Simulation summary

formula  space group  method  electronic permittivity by r2SCAN  measured
LiSbTe2  No. 166  DFT (r2SCAN)  17.23  -
BiHfSbO6  No. 149  DFT (r2SCAN)  4.75  -
Ca(SCN)2  No. 12  DFT (r2SCAN)  3.41  -
CsSn2Br5 (cesium tin bromide)  No. 46  DFT (r2SCAN)  4.41  -
GeAs2  No. 62  DFT (r2SCAN)  15.60  -
Rb2TaO3(OH)  No. 8  DFT (r2SCAN)  3.44  -
CaGa2As2 (calcium gallium arsenide)  No. 166  DFT (r2SCAN)  12.64  -
Be2SbI  No. 122  DFT (r2SCAN)  7.13  -
PbCO3  No. 160  DFT (r2SCAN)  4.00  -
YAgO2  R-3m  DFT (r2SCAN)  4.60  -
LiSi2N3  No. 36  DFT (r2SCAN)  4.02  -
YbClF  No. 129  DFT (r2SCAN)  3.84  -
KI (potassium iodide)  No. 194  DFT (r2SCAN)  2.30  KI (Fm-3m): electronic permittivity = 2.62
Hf3TiO8 (hafnium titanium oxide)  No. 121  DFT (r2SCAN)  5.00  -
Cu2As3P  No. 2  DFT (r2SCAN)  17.79  -
Cs4BaI6 (cesium barium iodide)  No. 139  DFT (r2SCAN)  3.35  -
RbCa2Ta3O10  P4/mmm  DFT (r2SCAN)  3.84  -
SrAlSiH  No. 156  DFT (r2SCAN)  11.35  -
Cs2Pb2ClF5  No. 44  DFT (r2SCAN)  2.93  -
Rb2Cr2O7 (rubidium chromium oxide)  No. 15  DFT (r2SCAN)  2.86  -
BaSrTi2O6  R3m  DFT (r2SCAN)  5.38  Ba0.5Sr0.5TiO3 (alloy, Pm-3m): electronic permittivity = 5.48 (298 K, square of refractive index, film deposited at 50% OMR, refractive index squared)
LiGaGeS4  No. 82  DFT (r2SCAN)  4.92  -
Ag4CuI4Br  No. 79  DFT (r2SCAN)  6.70  -
ZrSn(BO3)2  No. 148  DFT (r2SCAN)  4.25  -